* amorphous Se-As (16 at.% As, balance Se): a learned potential density 4.148 g/cm³, total atom concentration 31.89 atoms/nm³, mean number of nearest neighbours per atom 2.162
* amorphous Hf-Si-Al-O (cation ratio Hf:Si:Al = 56:37:7): r2SCAN+rVV10 (remark: a learned potential made the glass) density 6.178 g/cm³, modulus of elasticity in tension 103 GPa, mean coordination of the cations 5.24, average bond length d_avg 1.945 Å, formation energy per atom -3.37 eV atom⁻¹